Relaxed structures from a DFT study of the reaction Se-Se + H2 → Se-H + H-Se of one molecule with one Se-Se bond in amorphous GeSe2

They can include metastable forms, forms that only their symmetry keeps from distorting, and reference structures, such as a clean host or a free molecule. Many lattices were held, and may come from another functional. Learned potentials proposed many of the starting structures, and made any amorphous part.

A cell of the film after the reaction (34 Ge, 2 H and 68 Se atoms), relaxed in r2SCAN+rVV10:
104
Lattice="14.4688 0.1733 -0.3084 0.1747 14.6776 0.3222 -0.3135 0.3205 15.156" pbc="T T T"
Ge 10.168 3.65 0.101
Se 0.659 5.865 0.288
Ge 1.433 3.622 0.409
Se 4.185 7.726 0.352
Se 11.638 8.996 0.476
Ge 2.476 9.351 0.503
Se 6.355 12.504 0.552
H 1.857 14.068 0.837
Se 12.185 4.701 0.862
Ge 4.803 14.342 1.094
Ge 14.405 1.344 1.153
Ge 6.772 2.921 1.308
Se 8.31 9.959 1.501
Se 10.442 13.129 1.547
Se 0.814 13.647 1.884
Se 12.213 1.611 2.047
Se 9.056 2.837 2.02
Se 5.963 5.074 2.043
Se 5.689 1.121 2.365
Ge 10.254 8.699 2.399
Se 1.389 2.692 2.574
Se 1.447 9.564 2.623
Se 9.382 6.561 2.789
Ge 5.766 11.902 2.76
Ge 11.511 5.521 2.974
Ge 9.267 11.681 3.002
Se 3.822 13.17 3.009
Se 5.386 9.548 3.064
Se 13.266 7.089 3.216
Ge 11.643 14.254 3.276
Ge 3.273 9.569 4.125
Se 10.637 10.137 4.23
Se 7.505 12.494 4.314
Ge 6.143 4.614 4.373
Se 9.898 0.251 4.597
Se 13.17 13.049 4.63
Se 11.439 3.938 4.755
Se 7.355 2.628 4.881
Se 4.002 3.994 5.262
Se 2.622 11.452 5.419
Se 3.402 7.622 5.455
Se 14.321 9.662 5.519
Ge 13.263 7.539 5.56
Se 7.083 6.451 5.676
Ge 5.349 2.241 6.11
Se 4.726 14.705 6.233
Ge 11.65 13.821 6.311
Ge 10.562 5.289 6.522
Se 11.072 7.583 6.466
Ge 1.575 8.196 6.869
Se 10.512 11.835 7.056
Se 8.272 5.233 7.241
Se 0.343 6.196 7.267
Se 12.519 0.612 7.448
Ge 3.171 11.249 7.707
Se 5.544 11.485 7.835
Se 2.136 2.199 8.005
Ge 10.413 1.795 8.075
Se 1.772 13.119 8.229
Ge 3.456 14.792 8.249
Se 6.026 2.601 8.342
Se 11.744 4.074 8.278
Se 2.348 9.309 8.828
Se 3.856 5.723 8.896
Se 12.848 9.25 8.951
Ge 3.919 3.352 9.107
Ge 9.786 12.247 9.269
Se 8.107 13.905 9.668
Se 8.876 10.139 9.831
Ge 6.006 12.732 9.803
Se 9.834 6.922 10.235
Se 10.945 1.258 10.441
Se 4.481 14.431 10.375
Ge 11.128 4.971 10.538
Se 11.696 12.894 10.502
Ge 11.96 7.891 10.687
Ge 12.903 10.877 10.667
Se 7.771 3.519 10.96
Ge 3.796 5.545 11.281
Se 13.167 5.926 11.27
Se 0.648 11.506 11.339
Se 3.673 3.179 11.461
Ge 10.011 3.032 11.609
Se 5.745 11.466 11.793
Ge 7.974 10.764 11.944
Se 2.119 7.013 12.053
Se 11.947 9.532 12.387
Se 5.639 6.395 12.557
Ge 7.131 4.599 12.971
Se 8.021 8.827 13.306
Se 9.304 12.209 13.335
H 13.215 13.752 13.302
Ge 0.506 11.327 13.678
Se 10.439 2.208 13.785
Se 14.141 2.626 14.123
Se 8.897 5.756 14.056
Se 12.974 12.538 14.105
Se 6.343 2.724 14.159
Se 2.937 0.723 14.331
Ge 2.453 6.49 14.38
Se 0.22 9.091 14.41
Se 3.263 4.272 14.607
Ge 9.39 10.239 14.606
Se 2.64 11.768 14.62

A cell of the film with the gas or its products, at a minimum along the reaction's path (34 Ge, 2 H and 68 Se atoms), relaxed in r2SCAN+rVV10:
104
Lattice="14.4688 0.1733 -0.3084 0.1747 14.6776 0.3222 -0.3135 0.3205 15.156" pbc="T T T"
Ge 10.224 3.654 0.015
Ge 1.544 3.201 0.289
Se 0.792 5.471 0.449
Se 4.181 7.517 0.509
Se 11.609 8.977 0.536
Se 6.401 12.45 0.508
Ge 2.502 9.177 0.566
Ge 14.411 0.881 0.81
Se 12.24 4.69 0.784
Ge 4.852 14.341 0.897
Ge 6.876 2.857 1.184
Se 8.248 9.899 1.504
Se 10.369 13.047 1.506
Se 0.343 12.998 1.558
Se 12.28 1.438 1.763
Se 9.15 2.784 1.932
Se 6.119 5.041 1.881
Se 5.702 1.107 2.215
Se 1.587 1.946 2.312
Ge 10.197 8.68 2.435
Se 1.436 9.476 2.666
Ge 5.688 11.932 2.691
Se 9.437 6.495 2.803
Se 3.77 13.259 2.831
Ge 11.598 5.511 2.906
Se 5.321 9.583 3.006
Ge 9.168 11.66 2.998
Se 13.34 7.094 3.166
Ge 11.653 14.184 3.16
Ge 6.181 4.573 4.214
Ge 3.26 9.611 4.161
Se 10.488 10.122 4.288
Se 7.404 12.541 4.274
Se 9.963 0.234 4.514
Se 13.211 13.025 4.517
Se 11.553 3.93 4.686
Se 7.368 2.584 4.763
Se 4.003 3.965 5.015
Se 2.662 11.542 5.406
Ge 13.327 7.556 5.509
Se 14.345 9.696 5.509
Se 7.068 6.399 5.584
Se 3.484 7.726 5.558
Ge 5.338 2.26 5.975
Ge 11.745 13.843 6.228
Se 4.719 14.719 6.165
Ge 10.627 5.304 6.41
Se 11.134 7.6 6.401
Ge 1.596 8.259 6.901
Se 8.329 5.195 7.102
Se 10.688 11.866 7.093
Se 0.384 6.241 7.264
Se 12.606 0.651 7.359
Ge 3.191 11.323 7.708
Se 5.574 11.52 7.843
Se 2.156 2.261 7.907
Ge 10.493 1.837 7.961
Se 6.031 2.746 8.178
Se 11.804 4.127 8.189
Ge 3.482 14.856 8.2
Se 1.803 13.18 8.274
Se 3.809 5.789 8.933
Se 2.314 9.42 8.852
Ge 3.927 3.414 9.023
Se 12.886 9.295 8.978
Ge 9.892 12.357 9.271
Se 8.198 14.026 9.538
H 5.981 8.777 9.694
Se 8.946 10.261 9.819
Ge 6.102 12.848 9.75
H 6.25 8.128 9.949
Se 9.869 6.968 10.165
Se 11.028 1.315 10.325
Se 4.58 14.56 10.297
Ge 11.155 5.006 10.445
Se 11.791 12.951 10.577
Ge 11.99 7.911 10.683
Ge 12.92 10.887 10.73
Se 7.806 3.56 10.845
Se 13.187 5.939 11.235
Ge 3.798 5.494 11.311
Se 3.753 3.123 11.37
Ge 10.043 3.062 11.495
Se 0.652 11.484 11.483
Se 5.878 11.697 11.813
Ge 8.067 10.864 11.944
Se 2.111 6.875 12.212
Se 11.934 9.52 12.419
Se 5.637 6.335 12.603
Ge 7.201 4.585 12.897
Se 8.02 8.882 13.244
Se 9.434 12.211 13.408
Se 10.513 2.245 13.662
Ge 0.6 11.272 13.829
Se 3.225 0.634 13.949
Se 6.507 2.655 14.037
Se 8.948 5.771 13.986
Se -0.239 2.137 14.183
Se 13.379 12.921 14.424
Se 3.369 3.984 14.536
Ge 2.537 6.222 14.498
Se 0.225 8.985 14.474
Ge 9.376 10.217 14.64
Se 2.78 11.564 14.68

A cell of the film with the gas or its products, at a minimum along the reaction's path (34 Ge, 2 H and 68 Se atoms), relaxed in r2SCAN+rVV10:
104
Lattice="14.4688 0.1733 -0.3084 0.1747 14.6776 0.3222 -0.3135 0.3205 15.156" pbc="T T T"
Ge 10.24 3.69 0.066
Ge 1.536 3.163 0.413
Se 11.528 9.004 0.629
Se 6.337 12.519 0.584
Se 0.846 5.435 0.697
Ge 2.455 9.177 0.716
Se 4.143 7.52 0.782
Ge 14.361 0.862 0.91
Se 12.234 4.741 0.876
Ge 4.792 14.413 0.948
Ge 6.889 2.842 1.111
Se 6.175 5.086 1.616
Se 8.165 9.911 1.599
Se 10.284 13.081 1.633
Se 0.3 12.984 1.657
Se 12.222 1.446 1.824
Se 9.129 2.799 1.953
Se 5.66 1.196 2.23
Se 1.562 1.88 2.424
Ge 10.12 8.68 2.526
Se 1.339 9.577 2.776
Ge 5.609 12.042 2.772
Se 9.404 6.467 2.867
Se 3.711 13.395 2.911
Ge 11.595 5.535 3.016
Se 5.223 9.719 3.13
Ge 9.085 11.669 3.102
Se 13.275 7.194 3.241
Ge 11.573 14.231 3.276
Ge 5.948 4.704 3.926
Ge 3.155 9.772 4.269
Se 10.39 10.112 4.392
Se 7.345 12.614 4.361
Se 13.172 13.033 4.539
Se 9.971 0.298 4.705
Se 7.251 2.846 4.687
Se 11.683 3.912 4.756
Se 3.825 4.053 4.79
Se 6.59 6.763 4.938
Se 2.561 11.708 5.504
Ge 13.258 7.651 5.588
Se 14.178 9.83 5.621
Se 3.321 7.887 5.671
Se 4.585 0.224 5.891
Ge 5.24 2.495 5.91
H 5.729 6.478 6.102
H 8.115 5.598 6.315
Ge 11.788 13.828 6.324
Se 11.076 7.522 6.483
Ge 10.905 5.182 6.632
Ge 1.465 8.454 7.016
Se 10.758 11.827 7.176
Se 8.75 4.826 7.433
Se 0.326 6.388 7.373
Se 12.778 0.538 7.457
Ge 3.165 11.481 7.787
Se 5.551 11.66 7.848
Ge 3.362 0.357 7.931
Se 2.121 2.395 7.915
Ge 10.761 1.867 8.051
Se 5.926 3.184 8.067
Se 12.22 4.088 8.352
Se 1.863 13.362 8.435
Ge 3.818 3.633 9.041
Se 2.2 9.635 8.951
Se 3.596 5.999 9.092
Se 12.945 9.245 9.127
Ge 9.909 12.328 9.33
Se 8.259 14.044 9.55
Ge 6.127 12.949 9.768
Se 8.94 10.25 9.915
Se 9.998 6.906 10.212
Se 4.76 14.807 10.289
Se 11.118 1.275 10.432
Ge 11.318 4.971 10.528
Se 11.784 12.925 10.667
Se 7.884 3.534 10.848
Ge 12.924 10.872 10.84
Ge 12.056 7.886 10.857
Se 3.702 3.205 11.373
Ge 10.118 3.055 11.538
Ge 3.738 5.576 11.452
Se 13.256 5.938 11.493
Se 0.648 11.473 11.619
Se 5.855 11.78 11.818
Ge 8.03 10.91 12.011
Se 2.117 6.952 12.464
Se 11.911 9.541 12.542
Se 5.669 6.331 12.65
Ge 7.229 4.558 12.883
Se 7.944 8.931 13.321
Se 9.387 12.244 13.498
Se 10.541 2.27 13.729
Se 3.172 0.692 13.986
Se 14.185 2.324 13.992
Se 6.537 2.601 13.984
Se 8.94 5.775 14.007
Ge 0.557 11.249 13.958
Se 13.316 12.88 14.542
Se 3.34 3.922 14.602
Se 0.19 8.96 14.611
Ge 2.571 6.194 14.715
Ge 9.299 10.251 14.733
Se 2.74 11.545 14.796

A cell of the film after the reaction (34 Ge, 2 H and 68 Se atoms), relaxed in r2SCAN+rVV10:
104
Lattice="14.4688 0.1733 -0.3084 0.1747 14.6776 0.3222 -0.3135 0.3205 15.156" pbc="T T T"
Ge 10.215 3.706 0.075
Ge 1.491 3.158 0.392
Se 0.776 5.429 0.617
Se 6.327 12.516 0.597
Se 11.527 9.02 0.664
Ge 2.417 9.163 0.74
Se 4.101 7.503 0.765
Ge 14.338 0.855 0.928
Se 12.208 4.739 0.911
Ge 4.78 14.401 0.951
Ge 6.867 2.835 1.107
Se 6.138 5.067 1.619
Se 8.16 9.928 1.62
Se 0.266 12.976 1.702
Se 10.264 13.101 1.65
Se 12.205 1.456 1.838
Se 9.108 2.775 1.941
Se 5.642 1.194 2.231
Se 1.533 1.903 2.419
Ge 10.109 8.708 2.556
Se 1.33 9.543 2.818
Ge 5.591 12.04 2.783
Se 9.406 6.507 2.946
Se 3.69 13.392 2.911
Ge 11.58 5.546 3.052
Se 5.207 9.714 3.113
Ge 9.069 11.692 3.124
Se 13.324 7.133 3.29
Ge 11.561 14.241 3.292
Ge 5.905 4.709 3.931
Ge 3.162 9.758 4.297
Se 10.38 10.146 4.417
Se 7.317 12.62 4.377
Se 13.153 13.053 4.573
Se 9.946 0.316 4.706
Se 7.254 2.852 4.691
Se 11.54 3.911 4.794
Se 3.812 3.993 4.827
Se 6.474 6.781 4.895
Se 2.578 11.713 5.511
Ge 13.299 7.652 5.625
Se 14.206 9.835 5.635
Se 3.369 7.908 5.739
Se 4.619 0.193 5.93
Ge 5.253 2.468 5.941
H 5.889 6.367 6.184
H 8.282 4.179 6.315
Ge 11.766 13.872 6.346
Se 11.113 7.574 6.501
Ge 10.869 5.242 6.657
Ge 1.491 8.478 7.056
Se 10.723 11.882 7.206
Se 0.357 6.412 7.433
Se 12.752 0.597 7.464
Se 8.681 5.059 7.46
Ge 3.151 11.503 7.806
Ge 3.359 0.364 7.947
Se 2.153 2.424 7.905
Se 5.536 11.662 7.899
Ge 10.748 1.989 7.98
Se 5.963 3.127 8.097
Se 12.257 4.147 8.342
Se 1.838 13.39 8.419
Ge 3.857 3.644 9.047
Se 2.19 9.671 8.993
Se 3.682 6.016 9.084
Se 12.899 9.329 9.113
Ge 9.881 12.391 9.361
Se 8.223 14.098 9.59
Ge 6.109 12.973 9.806
Se 8.914 10.307 9.934
Se 9.969 6.915 10.205
Se 4.705 14.802 10.331
Se 10.973 1.323 10.36
Ge 11.33 4.999 10.505
Se 11.76 12.982 10.697
Ge 12.027 7.934 10.818
Se 7.853 3.723 10.854
Ge 12.887 10.92 10.862
Se 3.707 3.232 11.378
Ge 3.748 5.605 11.449
Ge 10.068 3.125 11.508
Se 13.246 6.006 11.472
Se 0.615 11.503 11.653
Se 5.85 11.827 11.872
Ge 8.022 10.945 12.043
Se 2.099 6.968 12.43
Se 11.872 9.556 12.534
Se 5.618 6.378 12.723
Ge 7.201 4.626 12.935
Se 7.945 8.955 13.339
Se 9.394 12.263 13.532
Se 10.513 2.322 13.69
Se 3.183 0.69 13.979
Se 14.166 2.274 13.987
Se 6.514 2.633 13.973
Ge 0.525 11.251 13.99
Se 8.906 5.826 14.082
Se 3.3 3.92 14.591
Se 0.15 8.962 14.629
Se 13.284 12.874 14.587
Ge 2.526 6.192 14.682
Ge 9.301 10.267 14.759
Se 2.708 11.535 14.83

A cell of the film with the gas or its products, at a minimum along the reaction's path (34 Ge, 2 H and 68 Se atoms), relaxed in r2SCAN+rVV10:
104
Lattice="14.4029 -0.4137 -0.1666 -0.4284 14.7986 0.2895 -0.1702 0.2859 14.8278" pbc="T T T"
Se 12.728 0.087 -0.056
Ge 5.488 6.883 0.297
Se 8.86 5.449 0.418
Se 5.305 4.497 0.558
Se 9.088 12.679 0.904
Se 9.643 1.89 1.016
Se 0.68 12.634 1.033
Se 5.683 11.391 1.192
Ge 6.915 13.39 1.43
Se 12.73 5.117 1.476
Ge 3.387 8.191 2.037
Se 13.503 8.964 2.194
Se 5.659 7.737 2.534
Se 0.693 1.405 2.669
Se 1.835 6.517 2.659
H 9.746 3.967 2.84
Ge 5.037 4.326 2.922
Ge 12.54 6.94 2.986
Se 7.444 -0.097 3.121
Se 2.571 10.104 3.113
Se 11.626 -0.222 3.193
Se 4.545 1.987 3.239
H 10.228 4.398 3.209
Ge 4.459 11.526 3.212
Se 3.407 13.625 3.323
Se 7.124 4.723 3.989
Se 10.434 7.253 4.094
Ge 2.31 2.036 4.211
Ge 3.252 5.46 4.191
Ge 13.832 -0.146 4.378
Se -0.236 12.693 4.428
Se 13.84 6.452 4.935
Se 5.99 11.033 4.959
Ge 10.43 0.023 5.171
Ge 1.888 13.306 5.175
Ge 6.71 13.263 5.289
Ge 6.368 1.787 5.432
Se 9.364 2.188 5.433
Se 11.44 3.411 5.417
Se 1.847 4.025 5.394
Se 4.319 6.845 5.781
Ge 11.936 7.444 5.951
Se 2.305 0.583 6.076
Ge 6.09 5.233 6.082
Se 12.1 9.813 6.1
Se 8.884 12.831 6.122
Se 1.601 9.973 6.798
Se 5.305 14.439 6.779
Se 12.185 0.339 6.918
Se 2.815 11.962 6.942
Se 5.349 3.234 7.112
Se 7.9 6.347 7.141
Ge 13.912 10.177 7.624
Ge 11.78 4.14 7.669
Se 13.987 3.398 8.1
Se 11.48 6.478 8.063
Se 5.078 9.003 8.188
Se 1.66 6.77 8.272
Se -0.16 12.898 8.339
Ge 12.075 13.161 8.735
Se 10.488 11.458 8.78
Ge 10.81 0.977 8.882
Ge 6.733 7.407 8.905
Se 8.641 0.075 8.997
Se 6.683 11.489 9.087
Se 10.278 3.244 9.263
Ge 3.624 7.572 9.405
Se 13.322 9.134 9.67
Ge 8.645 12.606 9.829
Se 5.242 5.937 10.031
Se 2.417 0.272 10.087
Ge 0.568 7.874 10.097
Se 8.557 8.292 10.146
Se 12.364 -0.154 10.3
Se 2.483 4.074 10.372
Ge 0.135 4.371 10.525
Ge 7.31 10.157 10.978
Se 2.524 8.718 11.15
Se 5.582 14.797 11.231
Se 13.699 5.951 11.276
Ge 1.905 2.091 11.55
Se 14.087 2.289 11.992
Se 8.624 11.808 12.071
Ge 3.415 14.53 12.201
Se 9.558 0.455 12.389
Se 5.59 9.399 12.414
Se -0.373 13.521 12.433
Se 7.212 3.366 12.513
Ge 7.243 0.984 12.703
Se 11.041 4.289 12.948
Se 3.337 12.267 12.937
Se 3.183 1.428 13.436
Se 6.969 7.683 13.477
Se 11.293 8.065 13.553
Se 0.428 9.827 13.573
Ge 1.093 12.133 13.686
Ge 9.006 3.681 14.042
Se 11.38 11.335 14.431
Ge 12.987 13.063 14.41
Se 3.287 8.259 14.501
Ge 11.01 5.985 14.616
Ge 10.186 0.247 14.659
Ge 12.825 9.478 14.716
Se 6.136 0.648 14.762

A cell of the film with the gas or its products, at a minimum along the reaction's path (34 Ge, 2 H and 68 Se atoms), relaxed in r2SCAN+rVV10:
104
Lattice="14.4029 -0.4137 -0.1666 -0.4284 14.7986 0.2895 -0.1702 0.2859 14.8278" pbc="T T T"
Se 12.687 0.084 -0.054
Se 6.331 0.387 -0.039
Ge 5.599 7.067 0.246
Se 5.382 4.701 0.349
Se 8.957 5.453 0.539
Se 9.068 12.655 0.91
Se 0.659 12.643 0.957
Se 9.656 1.891 1.081
Se 5.638 11.385 1.065
Ge 6.886 13.352 1.413
Se 12.84 5.168 1.495
Ge 3.445 8.266 1.986
Se 13.502 9.089 2.075
Se 3.881 2.204 2.25
Se 1.847 6.605 2.505
Se 5.707 7.772 2.538
Se 0.27 1.478 2.57
Ge 4.909 4.312 2.652
Ge 12.649 7.051 2.938
Se 2.548 10.134 3.066
Ge 4.453 11.513 3.109
Se 3.525 13.664 3.265
Se 6.912 14.597 3.436
Se 11.108 14.343 3.573
Ge 2.092 2.171 3.798
Se 6.94 4.324 3.891
Ge 3.242 5.486 4.019
Se 10.552 7.252 4.075
Ge 13.753 -0.123 4.391
Se -0.131 12.788 4.409
Se 14.069 6.847 4.849
Se 5.977 10.914 4.821
Ge 2.017 13.383 5.098
Se 1.785 4.066 5.17
Se 8.784 1.649 5.302
H 10.664 3.186 5.266
Se 12.079 3.661 5.253
Ge 6.658 13.126 5.307
Ge 5.287 1.437 5.368
Ge 9.873 14.579 5.526
Se 4.355 6.707 5.697
Se 2.584 0.807 5.756
Ge 12.068 7.606 5.887
Ge 6.017 4.962 6.019
Se 12.03 9.972 6.126
Se 8.805 12.583 6.18
Se 1.537 10.125 6.652
H 8.87 1.793 6.771
Se 12.038 0.418 6.897
Se 2.897 12.041 6.891
Se 7.86 6.181 6.969
Se 5.339 14.148 6.984
Se 5.423 3.067 7.287
Ge 12.014 4.278 7.534
Ge 13.917 10.344 7.558
Se 11.658 6.587 7.993
Se 5.146 8.99 8.035
Se 14.096 3.393 8.203
Se 1.71 6.836 8.224
Se -0.136 13.077 8.273
Ge 6.785 7.362 8.725
Ge 12.128 13.339 8.769
Ge 10.811 1.116 8.904
Se 10.242 3.4 8.894
Se 10.594 11.6 8.874
Se 6.749 11.519 8.997
Se 8.661 0.168 9.079
Ge 3.697 7.618 9.326
Se 13.427 9.3 9.636
Ge 8.66 12.669 9.831
Se 8.631 8.278 9.929
Se 5.302 5.973 9.955
Ge 0.642 7.995 10.025
Se 2.412 0.433 10.083
Se 12.468 0.102 10.284
Se 2.557 4.213 10.508
Ge 0.208 4.504 10.601
Ge 7.392 10.125 10.825
Se 6.013 0.059 10.949
Se 2.623 8.79 11.072
Se 13.731 6.113 11.228
Ge 1.94 2.207 11.62
Se 8.612 11.777 12.032
Se 14.142 2.446 12.097
Ge 3.401 14.597 12.173
Se 5.665 9.383 12.252
Se 9.553 0.445 12.423
Se -0.381 13.612 12.379
Se 7.279 3.398 12.553
Ge 7.253 1.015 12.724
Se 3.308 12.312 12.831
Se 11.084 4.282 13.011
Se 7.08 7.802 13.417
Se 3.203 1.443 13.473
Se 11.307 8.039 13.509
Se 0.415 9.871 13.454
Ge 1.071 12.171 13.595
Ge 9.048 3.705 14.118
Se 11.362 11.363 14.271
Ge 12.962 13.092 14.344
Se 3.421 8.484 14.453
Ge 12.814 9.521 14.602
Ge 10.151 0.239 14.697
Ge 11.079 5.994 14.66

A cell of the film after the reaction (34 Ge, 2 H and 68 Se atoms), relaxed in r2SCAN+rVV10:
104
Lattice="14.4029 -0.4137 -0.1666 -0.4284 14.7986 0.2895 -0.1702 0.2859 14.8278" pbc="T T T"
Se 12.667 0.1 -0.052
Se 6.309 0.401 -0.055
Ge 5.59 7.054 0.226
Se 5.376 4.687 0.335
Se 8.937 5.467 0.529
Se 9.044 12.674 0.912
Se 5.614 11.391 1.041
Se 0.661 12.663 0.966
Se 9.63 1.916 1.067
Ge 6.853 13.362 1.401
Se 12.813 5.16 1.491
Ge 3.436 8.255 1.968
Se 13.514 9.062 2.086
Se 3.871 2.197 2.238
Se 1.843 6.595 2.505
Se 5.701 7.762 2.517
Se 0.255 1.501 2.56
Ge 4.912 4.301 2.641
Ge 12.629 7.036 2.942
Se 2.546 10.124 3.051
Ge 4.445 11.51 3.095
Se 3.514 13.662 3.252
Se 6.907 14.61 3.419
Se 11.076 14.441 3.559
Ge 2.084 2.175 3.788
Se 6.94 4.301 3.88
Ge 3.25 5.48 4.009
Se 10.531 7.255 4.072
Ge 13.731 -0.096 4.377
Se -0.167 12.806 4.379
Se 5.984 10.917 4.795
Se 14.037 6.809 4.859
Ge 1.987 13.382 5.071
Se 1.796 4.063 5.172
Se 12.012 3.677 5.284
Ge 6.65 13.133 5.282
Ge 5.257 1.425 5.353
Se 8.739 1.628 5.448
H 10.623 3.15 5.405
Ge 9.856 14.602 5.525
Se 2.561 0.799 5.742
Se 4.364 6.697 5.688
Ge 12.045 7.602 5.888
Ge 6.018 4.946 6.008
Se 12.019 9.969 6.112
Se 8.797 12.6 6.173
Se 1.509 10.116 6.611
Se 2.875 12.022 6.848
Se 12.037 0.428 6.898
H 8.507 1.253 6.865
Se 7.859 6.164 6.965
Se 5.316 14.133 6.962
Se 5.417 3.052 7.276
Ge 13.906 10.346 7.544
Ge 12.002 4.293 7.565
Se 11.642 6.607 8.005
Se 5.147 8.989 8.024
Se 14.093 3.42 8.211
Se 1.703 6.842 8.221
Se -0.135 13.079 8.25
Ge 6.78 7.352 8.714
Se 10.597 11.611 8.835
Ge 12.135 13.351 8.76
Ge 10.812 1.131 8.906
Se 10.25 3.412 8.941
Se 6.752 11.517 8.989
Se 8.661 0.174 9.117
Ge 3.692 7.624 9.317
Se 13.431 9.321 9.633
Ge 8.668 12.661 9.817
Se 5.291 5.973 9.946
Se 8.63 8.267 9.912
Ge 0.637 8.007 10.02
Se 2.374 0.45 10.09
Se 12.462 0.102 10.285
Se 2.542 4.232 10.535
Ge 0.191 4.52 10.612
Ge 7.4 10.117 10.811
Se 5.988 0.075 10.936
Se 2.622 8.801 11.063
Se 13.722 6.137 11.231
Ge 1.916 2.222 11.632
Se 8.647 11.755 12.012
Se 14.116 2.463 12.105
Se 5.669 9.388 12.241
Ge 3.378 14.613 12.166
Se 9.536 0.452 12.423
Se -0.423 13.6 12.392
Se 7.264 3.409 12.528
Ge 7.235 1.027 12.711
Se 3.284 12.325 12.814
Se 11.063 4.304 12.995
Se 7.076 7.795 13.405
Se 3.183 1.448 13.477
Se 11.29 8.06 13.52
Se 0.403 9.881 13.463
Ge 1.054 12.185 13.602
Ge 9.026 3.724 14.099
Se 3.409 8.466 14.435
Se 11.347 11.369 14.352
Ge 12.946 13.1 14.373
Ge 12.809 9.525 14.62
Ge 10.128 0.255 14.699
Ge 11.061 6.007 14.654

A cell of the film after the reaction (34 Ge, 2 H and 68 Se atoms), relaxed in r2SCAN+rVV10:
104
Lattice="14.85 -0.4396 0.6758 -0.4417 14.331 0.0771 0.707 0.0677 14.2996" pbc="T T T"
Se 13.321 6.279 0.835
Se 2.901 3.963 0.894
Se 6.716 3.28 0.97
Se 0.007 10.124 0.997
H 2.816 9.352 1.115
Ge 4.47 2.119 1.397
Se 10.299 3.441 1.516
Ge 12.81 8.516 1.468
Se 8.503 9.699 2.111
Ge 12.243 4.664 2.243
Se 3.103 8.756 2.439
Se 3.39 13.168 2.427
Ge 13.068 1.222 2.602
Se 6.279 6.876 2.641
Se 14.13 3.333 2.732
Ge 8.75 7.236 2.783
Ge 5.49 11.749 2.776
Ge 6.272 4.565 2.937
Ge 0.842 9.177 2.991
Se 10.804 1.014 3.361
Se 11.599 8.958 3.465
Se 1.476 1.661 3.563
Se 14.58 -0.269 3.744
Se 4.041 4.141 3.749
Se 6.539 13.864 3.727
Se 10.516 13.023 4.062
Se 14.728 6.639 4.333
Se 7.893 3.643 4.408
Se 11.27 5.194 4.359
Ge 12.46 7.183 4.767
Se 0.528 10.664 4.813
Ge 8.383 13.271 5.082
H 1.688 7.413 5.225
Se 4.148 11.634 5.285
Se 8.186 7.508 5.493
Se 3.056 7.733 5.724
Ge 1.022 2.113 5.898
Ge 4.371 3.623 6.035
Ge 2.474 10.003 6.007
Se 8.184 11.1 5.992
Ge 7.69 5.222 6.135
Se 9.256 0.632 6.662
Se 5.196 1.563 6.665
Se 13.55 2.221 6.722
Se 1.727 0.009 6.787
Se 2.115 4.032 6.785
Ge 5.997 11.271 6.822
Se 12.034 7.924 6.979
Se 5.594 5.333 7.227
Ge 9.781 7.256 7.297
Se 5.579 9.043 7.419
Se 9.472 4.929 7.679
Se 2.068 10.87 8.173
Se 12.521 13.101 8.231
Se 0.32 7.288 8.321
Se 5.576 13.091 8.251
Ge 8.023 -0.023 8.581
Ge 13.162 1.053 8.743
Ge 5.119 2.603 8.964
Ge 1.527 0.37 9.106
Se 9.159 8.606 9.166
Ge 0.367 9.521 9.205
Se 3.848 6.999 9.648
Se 11.182 1.917 9.703
Ge 5.67 8.533 9.742
Se 7.315 1.841 9.821
Se 12.936 9.855 9.783
Se 3.73 0.412 10.096
Se 7.593 7.163 10.149
Se 8.709 12.902 10.239
Se 14.852 1.642 10.337
Se 0.467 6.021 10.29
Ge 13.137 12.158 10.285
Se 0.493 12.804 10.448
Se 5.655 10.702 10.628
Ge 10.675 0.072 11.149
Ge 2.176 7.403 11.241
Se 11.956 7.114 11.282
Se 1.084 9.474 11.462
Se 2.356 3.483 11.627
Se 9.097 4.277 11.883
Se 5.857 4.538 11.861
Se 11.932 13.026 12.118
Ge 3.251 1.397 12.27
Se 9.38 9.911 12.366
Ge 11.056 5.317 12.554
Se 12.873 3.775 12.658
Ge 3.843 4.763 13.012
Ge 11.109 8.457 13.039
Ge 5.491 10.645 12.995
Se 3.333 11.585 13.146
Se 9.902 0.94 13.246
Se 5.434 0.979 13.261
Se 2.836 6.897 13.422
Ge 7.544 5.398 13.479
Se 2.015 0.224 13.921
Ge 11.842 2.134 14.018
Se 6.11 8.585 14
Se 12.622 9.957 14.07
Se 7.078 12.08 14.092
Ge 8.107 9.893 14.378
Se 10.469 6.683 14.482
Ge 3.681 13.502 14.468
Se 13.615 0.652 14.604
